First-principles data

[HSE06] Be6NiZn in R-3m, Al substituting for Be (next to 10 Be, 1 Ni and 3 Zn), 1 in 24 (remark: doubtful): substitution energy E_sub = 0.52 eV
[PBEsol] Hf₅Si₄ in P4₁2₁2, Zr_Hf (6-fold site), 1 of 20 replaced: substitution energy E_sub = -0.11 eV